Simulation summary

RPBE gives Ag substituting for Sc at the Σ5 (210)[001] symmetric tilt grain boundary in L12 Al3Sc (0.89 solute atoms per nm²) (remark: not checked against measurements) a lowest segregation energy relative to the same kind of site in bulk Al₃Sc (negative if bound) of -0.90 eV.